compound; space group; case; lab value; theory; computed widest DOS gap near the Fermi level EF [eV]; computed HOMO-LUMO gap [eV]
CaCl2; Fm-3m; substitutional Br impurity at the Cl site (Br_Cl), 1 of 32 replaced; undoped CaCl2 (Pnnm): band gap = 10.5 eV (single crystal, XPS and quantum yield); HSE; 6.209; 6.209